DFT results

We ran PBE+D3(BJ) on orthorhombic Sb2SSeI2 in Pmn21, orthorhombic (uniaxial strain ε = -1.2% along [010]) and found that its hole mass (harmonic mean over directions) is 0.996 m_e, its energy relative to the unstrained cell is 0.415 meV/atom and its uniaxial stress, positive in tension is -0.358 GPa.
We ran PBE on Cu2InScO4 in P-3m1 (remark: doubtful) and found that its hole mass (harmonic mean over directions) is 1.995 m_e.
When rhombohedral AgLaNCl in R3m, rhombohedral is calculated with LDA (VWN), the hole mass (harmonic mean over directions) is 1.138 m_e.
When cubic SrCaZr2O6 in Fm-3m, cubic is calculated with r2SCAN (remark: doubtful), the hole mass (harmonic mean over directions) is 1.270 m_e.
We ran r2SCAN on orthorhombic Ga5AlP6 in C222, orthorhombic and found that its hole mass (harmonic mean over directions) is 0.250 m_e.
When monoclinic Cd3SeTe2 in Cm, monoclinic is calculated with PBEsol (remark: doubtful: the differences between the cells may be largely numerical noise or rounding), the hole mass (harmonic mean over directions) is 0.125 m_e.
When orthorhombic Cd2SeSO8 in Amm2, orthorhombic is calculated with GLLB-SC, the hole mass (harmonic mean over directions) is 2.186 m_e.
When willemite-II Si3N4 in I-43d, cubic (+3.38% shear deformation between [001] and [110]) is calculated with LDA (remark: doubtful), the hole mass (harmonic mean over directions) is 1.197 m_e.